Simulation summary

transition-state theory on ωB97M-V//r2SCAN+rVV10 predicts that the reaction O-TaCl4* + H2O → O-TaCl3(OH)* + HCl (co-reactant's ligand exchange; following O-H* + TaCl5 → O-TaCl4* + HCl; the grafted Ta is bonded to two O of the surface; one surface proton has also moved) on hydroxylated hexagonal La2O3(0001), with 10.0 OH per nm² (1.20 nm² cell) (remark: r2SCAN+rVV10 missed its lab check on barriers; a lower path may exist; the products lie above the transition state; the saddle may be that of another motion) has a base-10 logarithm of the per-site rate (s⁻¹, per free site) of barrier crossing from the gas at 1 Torr and 100 °C of 1.8, a base-10 logarithm of the per-site rate (s⁻¹, per free site) of barrier crossing from the gas at 1 Torr and 200 °C of 2.0, a base-10 logarithm of the per-site rate (s⁻¹, per free site) of barrier crossing from the gas at 1 Torr and 300 °C of 2.1, a base-10 logarithm of the per-site rate (s⁻¹, per free site) of barrier crossing from the gas at 1 Torr and 400 °C of 2.2, a log k (base 10, s⁻¹) referenced to the adsorbed state, T = 100 °C of 5.1 and a log k (base 10, s⁻¹) referenced to the adsorbed state, T = 200 °C of 6.9.
transition-state theory on r2SCAN+rVV10 predicts that the reaction O-H* + SiH4 → O-SiH3* + H2 (first ligand exchange) on hydroxylated monoclinic HfO2(-111), with 2.3 terminal OH and 2.3 bridging OH per nm² (1.31 nm² cell) (remark: this method missed its lab check on barriers; the saddle may be that of another motion) has a log10 reaction rate (s⁻¹ per free site, from the gas, 1 Torr, 100 °C) of -0.1, a log10 reaction rate (s⁻¹ per free site, from the gas, 1 Torr, 200 °C) of 0.2, a log10 reaction rate (s⁻¹ per free site, from the gas, 1 Torr, 300 °C) of 0.3, a log10 reaction rate (s⁻¹ per free site, from the gas, 1 Torr, 400 °C) of 0.5, a decadic logarithm of the unimolecular rate constant (s⁻¹) for reaction of the adsorbed complex at 100 °C of 6.3 and a decadic logarithm of the unimolecular rate constant (s⁻¹) for reaction of the adsorbed complex at 200 °C of 7.7.
transition-state theory on HSE06-D3(BJ)//r2SCAN+rVV10 gives the etch step (*O)2(*S)SiF + H(g) → (*O)2SiHF + *S• (H• breaking the Si-S back bond, from the Si side; S in place of one of the site's O neighbours) on (101)-oriented α-cristobalite SiO₂ with 4.9 single surface silanol groups per square nanometer (1.63 nm² surface cell) (remark: this method missed its lab check on barriers; a lower path may exist; semilocal DFT tends to lower or remove radicals' barriers) a log10 reaction rate (s⁻¹ per free site, from gas, 1 Torr, 25 °C) of -4.5, a log10 reaction rate (s⁻¹ per free site, from gas, 1 Torr, 250 °C) of -0.6 and a log10 reaction rate (s⁻¹ per free site, from gas, 1 Torr, 600 °C) of 1.5.
transition-state theory on HSE06-D3(BJ)//r2SCAN+rVV10 predicts that the reaction GeH3SiH3(g) → GeH2SiH3* + H* (dissociative adsorption) at two bonded surface atoms (bare Ge and bare Ge) on Ge(110) with H termination away from the reaction site (1.36 nm² surface cell) (remark: r2SCAN+rVV10 missed its lab check on barriers) has a base-10 logarithm of the per-site rate (s⁻¹, per free site) of barrier crossing from the gas at 1 Torr and 300 °C of 0.3, a base-10 logarithm of the per-site rate (s⁻¹, per free site) of barrier crossing from the gas at 1 Torr and 400 °C of 0.5, a base-10 logarithm of the per-site rate (s⁻¹, per free site) of barrier crossing from the gas at 1 Torr and 500 °C of 0.7, a log k (base 10, s⁻¹) referenced to the adsorbed state, T = 300 °C of 6.3, a log k (base 10, s⁻¹) referenced to the adsorbed state, T = 400 °C of 7.2 and a log k (base 10, s⁻¹) referenced to the adsorbed state, T = 500 °C of 7.9.
transition-state theory on rev-vdW-DF2//r2SCAN+rVV10 predicts that the reaction H2S(g) → SH* + H* (dissociative adsorption) at the two atoms of one dimer (bare As and bare As) on clean InAs(001)-β2(2×4) (the dimer is a top one, 2.96 nm² cell) (remark: r2SCAN+rVV10 missed its lab check on barriers; the saddle may be that of another motion) has a base-10 logarithm of the per-site rate (s⁻¹, per free site) of barrier crossing from the gas at 1 Torr and 400 °C of -2.1, a base-10 logarithm of the per-site rate (s⁻¹, per free site) of barrier crossing from the gas at 1 Torr and 550 °C of -1.3, a base-10 logarithm of the per-site rate (s⁻¹, per free site) of barrier crossing from the gas at 1 Torr and 700 °C of -0.7, a log k (base 10, s⁻¹) relative to an intermediate as the starting state, T = 400 °C of 3.4, a log k (base 10, s⁻¹) relative to an intermediate as the starting state, T = 550 °C of 5.0 and a log k (base 10, s⁻¹) relative to an intermediate as the starting state, T = 700 °C of 6.1.
transition-state theory on HSE06-D3(BJ)//r2SCAN+rVV10 with a ωB97M-V cluster correction predicts that the etch step (*N)2(*NH)SiH + HF(g) → (*N)2SiHF···*NH2 (HF adding across the Si-N back bond (to *NH)) on β-Si₃N₄ (0001) slab, Si-H coverage 6.0 nm⁻² and NH coverage 6.0 nm⁻² (1.50 nm² surface cell) (remark: r2SCAN+rVV10 missed its lab check on barriers) has a log10 reaction rate (s⁻¹ per free site, from gas, 1 Torr, 25 °C) of -10.7, a log10 reaction rate (s⁻¹ per free site, from gas, 1 Torr, 250 °C) of -5.1, a log10 reaction rate (s⁻¹ per free site, from gas, 1 Torr, 600 °C) of -2.2, a decadic logarithm of the barrier-crossing rate constant in s⁻¹ from the adsorbed state at 25 °C of -7.8, a decadic logarithm of the barrier-crossing rate constant in s⁻¹ from the adsorbed state at 250 °C of 0.8 and a decadic logarithm of the barrier-crossing rate constant in s⁻¹ from the adsorbed state at 600 °C of 5.3.
transition-state theory on ωB97M-V//r2SCAN+rVV10 with a CCSD(T) cluster correction predicts that the reaction H(g) + Cl* → HCl(g) (abstraction by a radical) at a surface Si atom on otherwise H-covered 4H-SiC(0001) (H* on an Si next to the site, 0.98 nm² cell) (remark: r2SCAN+rVV10 missed its lab check on barriers) has a base-10 logarithm of the per-site rate (s⁻¹, per free site) of barrier crossing from the gas at 1 Torr and 1100 °C of 2.5, a base-10 logarithm of the per-site rate (s⁻¹, per free site) of barrier crossing from the gas at 1 Torr and 1350 °C of 3.0 and a base-10 logarithm of the per-site rate (s⁻¹, per free site) of barrier crossing from the gas at 1 Torr and 1600 °C of 3.4.
transition-state theory on RPBE//r2SCAN+rVV10 gives the etch step (*Si)3SiBr + HCl(g) → (*Si)2SiBrCl + *SiH (HCl breaking the Si-Si back bond) on Si(111), with one H on each top Si atom (1.15 nm² cell) (remark: r2SCAN+rVV10 missed its lab check on barriers; a higher saddle may lie on the way; a lower path may exist; other bonds change too) a log10 reaction rate (s⁻¹ per free site, from gas, 1 Torr, 25 °C) of -37.1, a log10 reaction rate (s⁻¹ per free site, from gas, 1 Torr, 250 °C) of -20.0 and a log10 reaction rate (s⁻¹ per free site, from gas, 1 Torr, 600 °C) of -10.8.
transition-state theory on rev-vdW-DF2//r2SCAN+rVV10 predicts that the reaction H2S(g) → SH* + H* (dissociative adsorption) at two atoms of one trimer (bare As and bare As) on bare GaAs(111)B surface in its (2×2) phase (1.66 nm² surface cell) (remark: r2SCAN+rVV10 missed its lab check on barriers) has a base-10 logarithm of the per-site rate (s⁻¹, per free site) of barrier crossing from the gas at 1 Torr and 400 °C of -7.4, a base-10 logarithm of the per-site rate (s⁻¹, per free site) of barrier crossing from the gas at 1 Torr and 550 °C of -5.5, a base-10 logarithm of the per-site rate (s⁻¹, per free site) of barrier crossing from the gas at 1 Torr and 700 °C of -4.1 and a log k (base 10, s⁻¹) referenced to the adsorbed state, T = 400 °C of -0.4.
transition-state theory on rev-vdW-DF2//r2SCAN+rVV10 predicts that the etch step (*C)2(*CH)CH + H2O(g) → (*C)2(*CH)C(OH) + H2(g) (H2O replacing H) on diamond(100)-(2×1), with one H on each dimer atom (1.01 nm² cell) (remark: r2SCAN+rVV10 missed its lab check on barriers) has a log10 reaction rate (s⁻¹ per free site, from gas, 1 Torr, 25 °C) of -61.2, a log10 reaction rate (s⁻¹ per free site, from gas, 1 Torr, 250 °C) of -32.9, a log10 reaction rate (s⁻¹ per free site, from gas, 1 Torr, 600 °C) of -17.5 and a decadic logarithm of the barrier-crossing rate constant in s⁻¹ from the adsorbed state at 25 °C of -55.0.
transition-state theory on RPBE//r2SCAN+rVV10 gives the reaction AsH3(g) → AsH2* + H* (dissociative adsorption; AsH2 goes to the Ga atom and H to the Sb atom) at two bonded surface atoms (bare Ga and bare Sb) on clean GaAs(110) (1.35 nm² cell) (remark: r2SCAN+rVV10 missed its lab check on barriers) a base-10 logarithm of the per-site rate (s⁻¹, per free site) of barrier crossing from the gas at 1 Torr and 400 °C of -5.0, a base-10 logarithm of the per-site rate (s⁻¹, per free site) of barrier crossing from the gas at 1 Torr and 550 °C of -3.5 and a base-10 logarithm of the per-site rate (s⁻¹, per free site) of barrier crossing from the gas at 1 Torr and 700 °C of -2.4.
transition-state theory on RPBE//r2SCAN+rVV10 gives the etch step CF4(g) → CF3 (on 1 P) + F (on 1 In) (CF4 breaking its C-F bond) on bare InP(110) (1.47 nm² cell) (remark: not checked against measurements) a log10 of the rate per empty site in s⁻¹ for gas-phase reactant at 1 Torr crossing the barrier at 25 °C of -40.5, a log10 of the rate per empty site in s⁻¹ for gas-phase reactant at 1 Torr crossing the barrier at 250 °C of -21.8 and a log10 of the rate per empty site in s⁻¹ for gas-phase reactant at 1 Torr crossing the barrier at 600 °C of -11.7.